Computed values

When the gas-phase DI channel e⁻ + SiFClI → 2e⁻ + SiFI⁺ + Cl is calculated with PBE0-D3(BJ)//ωB97X-D3(BJ) (remark: not checked against measurements), the thermochemical onset at 0 K is 12.32 eV. We ran CCSD(T)//ωB97X-D3(BJ) on electron attachment to an isolated RuF2(OH) molecule with dissociation into neutral RuF2 and the OH⁻ anion (remark: not checked against measurements) and found that its thermochemical onset at 0 K is 0.62 eV.